Simulation summary

We ran HSE on Pb3Sn2Se5 [Immm] and found that its calculated smallest direct gap is 0.262 eV.
We ran GGA-PBEsol on Ca3InN3 (0001) [P63/m] (film 10.0 angstroms in thickness) and found that its calculated smallest direct gap is 0.971 eV.
When the (100) surface of BaSr2O3 [Immm] (9.2 Å film) is calculated with r²SCAN, the calculated smallest direct gap is 1.970 eV.
When MgZn2S3 [I-4m2] is calculated with GGA-PBEsol, the calculated smallest direct gap is 2.392 eV.
We ran HISS on ScIrO4 (0 0 1) [P21/c] (film 10.5 angstroms in thickness) (remark: doubtful) and found that its calculated smallest direct gap is 0.461 eV.
We ran TASK on Pb2CdI6 [P-31m] and found that its calculated smallest direct gap is 3.749 eV.
When MgZnTe2 (0 1 0) [Pna21] (film 8.9 angstroms in thickness) is calculated with HISS, the calculated smallest direct gap is 3.583 eV.
We ran r2SCAN+rVV10 on a 2D sheet of La2PbI2 [P-3m1] (layer count 2) and found that its calculated smallest direct gap is 0.601 eV.
When a (110)-oriented slab of CuGeP2 (~8 Å thick, indexed on the ordered crystal's axes, outermost P replaced by Sb) is calculated with HISS (remark: doubtful), the calculated smallest direct gap is 0.415 eV.
We ran HSE on Rb2Cd2SSe2 [C2/m] and found that its calculated smallest direct gap is 2.224 eV.
As measured, ZrS3 (P21/m) has a smallest direct gap of 2.57 eV (ZrSe3 type, single crystal, E perpendicular to b, optical absorption). When ZrS3 [P21/m] is calculated with HISS, the calculated smallest direct gap is 2.440 eV.
When CsZnAs (0 1 0) [C2/m] (film 10.4 angstroms in thickness) is calculated with HSE12s, the calculated smallest direct gap is 1.673 eV.
When CdZnS2 [P-4m2] is calculated with HSE, the calculated smallest direct gap is 2.501 eV.
When HgZnSeTe [Pmn21] is calculated with HSE, the calculated smallest direct gap is 0.550 eV.
We ran HSE on BeP2 (0 0 1) [P21/c] (film 3.4 angstroms in thickness) and found that its calculated smallest direct gap is 1.455 eV.
When a 2D sheet of Sn2PtS5Se [Cm] (1L) is calculated with HISS, the calculated smallest direct gap is 3.014 eV.